Simulation summary

DFT (LDA) run on ZrHf3Al2C2 (P3m1) (remark: doubtful: it includes the strain energy of another functional's geometry) finished: E_f = -0.74 eV/atom
SOGGA run on Ga2Al4P3Sb3 (P-4m2) finished: E_f = -0.17 eV/atom
hybrid DFT (HSE06) run on Cu2IrZn (P4/mmm) finished: E_f = -0.10 eV/atom
hybrid DFT (HSE06) run on ScGaN2 (P4/nmm) finished: E_f = -1.06 eV/atom